DFT results

| crystal | symmetry | system | method | remark | log10 of the defect's own diffusion coefficient in cm²/s at 300 °C (in the basal plane) |
|---|---|---|---|---|---|
| WSi₂ | I4/mmm | W vacancy | PBEsol + transition-state theory with r2SCAN vibrations | the same calculation in r2SCAN missed its lab check on diffusion in compounds | -51.7 |